Calculated properties

Crystal; Symmetry; System; Theory; Result
MgAgAs; F4̄3m; -; HSE06; calculated electronic band gap 0.17 eV
BaMg₂Mo₃O₁₂; R3̄c; gap: HSE06, wavelength: 325, thickness: 500; an independent-particle absorption spectrum (r²SCAN+U, shifted to HSE06's gap); "calculated absorption onset offset E_onset − Eg 0.13 eV; refractive index at 325 nm 1.96; birefringence Δn at 325 nm 0.023"
Mg2ZnP2; Pbcn; -; r²SCAN; "mass per unit volume 3.05 g/cm³; energy relative to competing phases 90 meV per atom; cohesive energy Ec 2.90 eV atom⁻¹"
LiInH₄; I4̄; -; HSE06; calculated smallest valence-to-conduction band separation at the same k-point 6.35 eV